DFT results

crystal, symmetry, functional, volume [Å³ per atom]
trigonal Cd5ZnS2Se4, P31m, DFT (PBEsol), 26.0
tetragonal Co2CuAl4, I4/mmm, DFT (r2SCAN), 13.2